DFT results

According to LDA, the Cu3Au-type Pd3Sn(111) surface has a work function of 5.0 eV.